DFT results

amorphous-phase Ga2O3, Ga atom (bonded to 4 O; 3.80 Å from the defect) at an O vacancy holding two H (charge 0; as two H on metals; the missing O was bonded to 3 Ga; nearest metals Ga at 1.6 Å, Ga at 2.0 Å, Ga at 2.1 Å, Ga at 3.0 Å and Ga at 3.6 Å)
functional: DFT-r2SCAN
remark: such values missed their lab check; a learned potential made the glass
C_Q(⁷¹Ga): 14.0 MHz
electric field gradient asymmetry parameter: 0.75

amorphous In-Ga-O with In:Ga = 1:2, Ga atom (bonded to 5 O; 3.53 Å from the defect) at an O vacancy holding one H (charge -1; as H on metal; the missing O was bonded to 2 In and 1 Ga; nearest metals In at 1.9 Å, In at 1.9 Å, Ga at 1.9 Å, In at 3.3 Å and Ga at 3.5 Å)
functional: DFT-r2SCAN
remark: such values missed their lab check; a learned potential made the glass; metals trap two of the electrons, and in HSE06 such forms are almost never as stable as charge +1; the sign means little, as η is near 1
C_Q(⁷¹Ga): -12.8 MHz
electric field gradient asymmetry parameter: 0.92

amorphous Ga-Zn-O with Ga:Zn = 5:1, Ga atom (bonded to 5 O; 3.55 Å from the defect) at interstitial H (charge -1; as H on metal; nearest metals Ga at 1.5 Å, Ga at 2.7 Å, Ga at 2.8 Å, Ga at 3.2 Å and Zn at 3.4 Å)
functional: LAK on r²SCAN geometries
remark: such values missed their lab check; a learned potential made the glass; usually not the lowest form at this charge
C_Q(⁷¹Ga): -26.0 MHz

amorphous Ga-Zn-O with Ga:Zn = 2:1, Ga atom (bonded to 4 O; 3.02 Å from the defect) at an O vacancy (charge +2; the missing O was bonded to 3 Ga; nearest metals Ga at 2.1 Å, Ga at 2.1 Å, Ga at 2.6 Å, Ga at 2.8 Å and Zn at 2.9 Å)
functional: LAK on r²SCAN geometries
remark: such values missed their lab check; a learned potential made the glass
C_Q(⁷¹Ga): 5.6 MHz